Calculated properties

Calculations on CdTe:Br (F-43m, N_Br = 4.5×10²⁰ cm⁻³, 3.12% of Te sites) (periodic doping, neutral charge state, lattice vectors held at pristine r2SCAN+rVV10 values, SOC off) with LAK on r²SCAN geometries (remark: not checked against measurements; the sampled k-points may miss some valleys) yield a Fermi level above the conduction band edge (undoped host with as many electrons in jellium) of 0.967 eV.
With r²SCAN+rVV10, we obtain for a single hydrogen atom supported on bare m-ZrO2(-111) (remark: may depend on the cell and k-mesh) a distance to the nearest O atom (at the easiest hop's saddle) of 1.19 Å, a height above the clean surface's outermost atom (at the easiest hop's saddle) of -0.12 Å, a Bader charge (at the easiest hop's saddle) of 0.58 e and a magnitude of its Hirshfeld spin moment (at the easiest hop's saddle) of 0.00 μB.
Calculations on an O atom (bonded to 1 In and 2 Ga; 2.79 Å from the defect) at an O vacancy holding one H (charge -1; as H on metal; the missing O was bonded to 3 In and 1 Ga; nearest metals Ga at 1.5 Å, In at 2.4 Å, In at 2.4 Å, In at 2.5 Å and Ga at 3.6 Å) in a-In-Ga-O (cation ratio In:Ga = 1:1) with r²SCAN (remark: such values missed their lab check; a learned potential made the glass; it may ionize in a larger cell; metals trap two of the electrons, and in HSE06 such forms are almost never as stable as charge +1) yield a quadrupole coupling C_Q of ¹⁷O of 5.47 MHz and a field-gradient asymmetry η of 0.22.
Calculations on the Ni vacancy on Al-terminated D513 Ni2Al3(10-11) (most stable termination, unreconstructed) with PBEsol (remark: the same calculation in r2SCAN missed its lab check on pure metals' adatoms; a lower path may exist) yield a migration barrier (across [010]) of 1.94 eV and an activation energy of diffusion, formation plus migration (across [010], stoichiometric crystal at 300 °C) of 2.29 eV.